Computed values

[HSE06] missing N atom near the interface of an Al2O3 film on Al0.25Ga0.75N(0001), depth 1.5 Å in Al0.25Ga0.75N from interface 1 (Ga-polar (0001) Al0.25Ga0.75N/Al2O3), site with 1 Al and 3 Ga neighbours (remark: one site in one model): net spin magnetic moment in charge state -1 = 0.00 μB, d(Ga–Ga), shortest across the vacancy in the -1 charge state = 2.62 angstrom
[ωB97M-V/SMD//B3LYP-D4] splitting of the Si–N linkage of Si(NH2)3-N(SiH3)2 (a molecular model of silicon nitride) by a pair of HF molecules in aqueous media, 3 additional explicit water molecules, 1 M preassociated etchant, associative pathway (remark: this method missed its lab check): relative electronic energy of intermediate 3 (adduct, separated reactants as zero) = -187.2 kJ mol⁻¹, electronic energy of the fourth transition state relative to the separated reactants (2 H transfers) = -96.2 kJ/mol, electronic energy ΔE of the fourth reaction intermediate (adduct) referenced to infinitely separated reactants = -122.2 kJ mol⁻¹, electronic energy change from the separated reactants to the fifth transition state (silicon–nitrogen bond cleavage) = -112.3 kJ mol⁻¹, product complex (PC) electronic energy relative to infinitely separated reactants = -188.0 kJ mol⁻¹